Calculated properties

Task: estimate the HSE06 on r2SCAN geometries result for a Ga atom (bonded to 4 O; 3.19 Å from the defect) at interstitial H (charge -1; as a hydroxyl; nearest metals Zn at 2.3 Å, Ga at 2.5 Å, Zn at 2.8 Å, Ga at 2.9 Å and Ga at 3.2 Å) in amorphous-phase InGaZnO$_{4}$ (remark: such values missed their lab check; a learned potential made the glass; it may ionize in a larger cell; metals trap two of the electrons, and in HSE06 such forms are almost never as stable as charge +1; includes a lasting rearrangement of the glass).
Answer: C_Q(⁷¹Ga) -15.4 MHz